DFT results

HISS run on Sr3Au4Al2 (space group C2/m), (010) surface, 4.6 Å film finished: DOS within ~0.2 eV of EF = 0.485 states/eV per atom
PET-MAD-S 1.6 (machine-learned potential) run on Rb4HfTe4 (space group I-42m) finished: formation enthalpy = -1.3 eV/atom
PBEsol+DMFT run on hexagonal Co3N finished: largest persistent d-electron local moment in the paramagnet = 0.519 Bohr magnetons, largest instantaneous d-shell moment m_inst = 1.555 Bohr magnetons
MACE-MPA-0 (machine-learned potential) run on CdSn5Te6 (space group C2/m), neutral V_Sn (site 2 of 3), 36-atom cell, μi = μi(pure element) finished: formation energy = 0.6 eV
vdW-DF3-opt1 run on Ta3Nb2Mo2P7 (space group P3m1), neutral Mo vacancy (site 1 of 2), 42-atom cell, from the pure elements (remark: doubtful: it includes the strain energy of another functional's geometry) finished: formation energy = 3.2 eV
r2SCAN+SOC run on SrMg2Pt (space group Cmcm) (remark: doubtful: it includes the strain energy of another functional's geometry) finished: formation enthalpy = -0.6 eV/atom
GGA-PBEsol run on Mg3La3AuIn2(10-10) surface (space group P-62m), film thickness 13.3 Å finished: WF = 3.0 eV
rVV10 run on WMo2VSe8 (space group P3m1), neutral W_i, 36-atom cell, μi = μi(pure element) finished: formation energy = 2.4 eV
HSE run on ordered PbS0.75Se0.25 (space group Cmmm) finished: theoretical maximum bandgap in the neighbourhood of the Fermi energy = 0.785 eV, theoretical energy separation between the highest filled and lowest empty states = 0.785 eV
GGA-PBEsol run on Na2MnGeO4 (space group Pc), Cu_Mn, 1 in every 4 substituted finished: M_tot per cell = 14 Bohr magnetons, maximum site-projected spin moment = 3.904 Bohr magnetons
r²SCAN run on TiNbMo6 (space group P4/mmm), neutral Mo_Nb, 32-atom host supercell finished: average outward displacement of the defect's nearest neighbors = -0.021 angstrom, largest displacement magnitude among host-lattice atoms = 0.021 angstrom
MGGAC run on ordered Ag2Si0.5Ge0.5Te3 (space group Cm) finished: CBM effective mass = 0.52 m₀
SOGGA run on Sc5TiIn6 (space group Immm), (001) surface, 6.6 Å film (remark: doubtful: it includes the strain energy of another functional's geometry) finished: surface energy γ = 1.2 J m-2
PET-MAD-S 1.6 (machine-learned potential) run on Y2TeSe (space group P63/mmc) finished: average volume per atom = 27 Å3/atom
GGA-PBEsol run on Cu3AsS3Se (space group Cm) finished: DOS within ~0.4 eV of EF = 0.319 states/eV per atom
GGA-PBEsol run on CaCu2O3 (space group Pmmn), Nb substituting for Ca, 1 in 8 finished: DOS within ~0.4 eV of EF = 0.345 states/eV per atom
r²SCAN run on CaCu3O4 (space group Cmmm) finished: DOS within ~0.4 eV of EF = 0.053 states/eV per atom, spin polarization ratio near the Fermi energy = 39.92 %, maximum site-projected spin moment = 0.528 Bohr magnetons
LDA run on ScPo(11-20) surface (space group P63/mmc), film thickness 6.0 Å finished: DOS within ~0.2 eV of EF = 0.805 states/eV per atom
HSE03 run on Na2MnP2O7 (space group P-1), Cd_Na (5-fold site), 1 in every 8 substituted (remark: doubtful: the moment doesn't fit the electron count, so bands are partly filled on this k-mesh) finished: theoretical maximum bandgap in the neighbourhood of the Fermi energy = 2.647 eV, theoretical energy separation between the highest filled and lowest empty states = 0.000 eV, M_tot per cell = 20 Bohr magnetons, maximum site-projected spin moment = 4.468 Bohr magnetons
HSE run on β1-Ni3Si, Pt_Ni, 1 in every 24 substituted (remark: doubtful: it includes the strain energy of another functional's geometry) finished: ΔE_sub = -0.2 eV
GGA-PBEsol run on TbScGe(001) surface (space group I4/mmm), film thickness 7.7 Å finished: surface energy γ = 0.9 J m-2
HISS+SOC run on HgTl4S2 (space group P-1), (100) surface, 7.8 Å film finished: ionisation energy = 4.9 eV
GGA-PBEsol run on ScPt6Al (space group P4/mmm), Ag_Pt (next to 4 Al and 8 Pt), 1 in every 24 substituted finished: ΔE_sub = 0.7 eV
MEAM (force field) run on CoPt7 (space group Fm-3m) finished: bulk elastic modulus = 269 GPa
PBEsol+D3 run on SrCaHgAs2 (space group Cmc21), (010) surface, 17.0 Å film finished: ionisation energy = 2.4 eV
HSE run on Sc3SeS2(001) surface (space group Immm), film thickness 11.1 Å finished: theoretical E_gap = 0.0 eV
r²SCAN run on Co6BGe2 (space group P-62m), Ga substituting for Ge, 1 in 6 finished: unit-cell parameter a = 6.324 angstrom, lattice parameter c = 2.775 angstrom, average distance from the dopant site to its 11 nearest neighbors = 2.499 angstrom, relative variation of the volume per atom = 0.378 %
r²SCAN run on Ga2Al4N3P3 (space group P3m1), In_Ga (4-fold site), 1 in every 8 substituted finished: unit-cell parameter a = 3.509 angstrom, lattice parameter c = 17.21 angstrom, average distance from the dopant site to its 4 nearest neighbors = 2.418 angstrom, relative variation of the volume per atom = 1.056 %
SevenNet-0 (machine-learned potential) run on MgZrNb2O8 (space group C2), neutral Mg_Nb (site 1 of 2), 24-atom cell, μi = μi(pure element) finished: formation energy = 6.9 eV
SCAN+rVV10 run on La2Ir4RhGe3 (space group P-4m2), neutral Ir_Ge (4-fold site), 30-atom cell, μi = μi(pure element) (remark: doubtful: it includes the strain energy of another functional's geometry) finished: formation energy = 2.1 eV
GGA-PBEsol run on Ti4MoBi (space group C2/m) finished: formation enthalpy = -0.1 eV/atom
HLE16 run on arsenopyrite-type FeAsSe(010) surface, film thickness 8.7 Å finished: WF = 5.7 eV